First-principles data

| Compound | Symmetry | System | Functional | Remark | Calculated lowest direct bandgap [eV] |
|---|---|---|---|---|---|
| trigonal PtTiS$_2$Se$_2$ | P$\bar{3}$m1 | in the TiSnS$_2$Se$_2$ lattice | vdW-DF-cx | doubtful: the gap is so narrow that the bands may be crossed or inverted | 0.163 |
| orthorhombic CH$_2$ClI | Pna2$_1$ | -0.5% (001) biaxial strain | PBE0 | - | 5.359 |
| trigonal hafnium zirconium sulfide (HfZr$_2$S$_6$) | P$\bar{3}$1m | in the HfTi$_2$S$_6$ lattice | evGW0@r²SCAN | - | 2.151 |
| InCuTiCl6 | P312 | +1.5% biaxial strain in the (0001) plane | rSCAN | - | 0.562 |
| rhombohedral sodium indium chloride (Na$_3$InCl$_6$) | R3 | external pressure of 2 GPa | PBEsol | - | 3.826 |
| rhombohedral Al$_2$In$_3$P$_2$Sb$_3$ | R3m | - | HSE06 | - | 0.320 |
| Na3LiAl4C4 | P-6m2 | - | HSE03 | - | 0.602 |
| orthorhombic potassium sulfide (K$_2$S$_3$) | Cmc2$_1$ | +2.4% strain along [100], no Poisson relaxation | HSE12 | - | 2.822 |
| K2NiH4 | I4/mmm | - | HSE06 | - | 3.149 |
| Ga7AlSe5S3 | P3m1 | - | MS2 | - | 1.802 |
| trigonal zirconium tin platinum sulfide (ZrSnPtS$_6$) | P3m1 | +1% (0001) biaxial strain, out-of-plane dimension fixed | ωB97X | - | 6.480 |
| monoclinic copper tin chloride (CuSnCl$_3$) | Pm | - | HSE06 | - | 3.435 |